Computed values

ZrNbNi4Si4 (zirconium niobium nickel silicide) (space group P4/mmm, No. 123) by r2SCAN meta-GGA → dissimilarity of the filled nickel d states to those of palladium 0.26 eV
HgPoSn (space group P4/nmm, No. 129) by r²SCAN+rVV10 → shear elastic modulus 11.5 GPa, Young's modulus E 30.2 GPa
BaThO3 (barium thorium oxide) (space group Pnma, No. 62) by r2SCAN meta-GGA → mass density 7.58 g/cm^3, energy relative to competing phases 10 meV atom⁻¹, E_coh 6.93 eV/atom; vs experiment: BaThO3 (phase not stated): density = 7.66 g/cm³ (given as specific gravity)
Li3Fe2Cr2O8 (lithium iron chromium oxide) (space group C2/m, No. 12) by r²SCAN+U → calculated energy band gap 0.6 eV